{"compound": "thermal ALD of RuSi on Ru/Si-terminated CsCl-type RuSi(110) from Ru(dmbd)(CO)3, then Si3H8", "system": "doses: 10 Pa for 2 s then 100 Pa for 10 s, with 5 s purges, dmbd: 2,3-dimethylbutadiene", "method": "a mean-field microkinetic model on r2SCAN+rVV10//rev-vdW-DF2 (worse than guessing on published processes)", "remark": "this model missed its lab check; growth from the precursor alone may be false; the model has no sink for the precursor's carbon, so any that stays limits growth; no growth of RuSi, with solid SiC favoured; that may be false, as this functional puts deposition too far uphill", "net per-cycle Ru growth at 100 °C [atoms/nm²]": 0.00, "net per-cycle Si growth at 100 °C [atoms/nm²]": 0.00, "net per-cycle Ru growth at 200 °C [atoms/nm²]": 0.00, "net per-cycle Si growth at 200 °C [atoms/nm²]": 0.00}
{"compound": "thermal ALD growth of Ru on Ru(0001) with Ru(cod)(CO)3 in the first half-cycle and N2O in the second", "system": "doses: 10 Pa for 2 s then 100 Pa for 10 s, with 5 s purges, cod: 1,5-cyclooctadiene", "method": "a mean-field microkinetic model on rev-vdW-DF2 (worse than guessing on published processes)", "remark": "this model missed its lab check; the model has no sink for the precursor's carbon, so any that stays limits growth; no growth of Ru, with solid C favoured; that may be false, as this functional puts deposition too far uphill", "net per-cycle Ru growth at 100 °C [atoms/nm²]": 0.00, "net per-cycle Ru growth at 200 °C [atoms/nm²]": 0.00}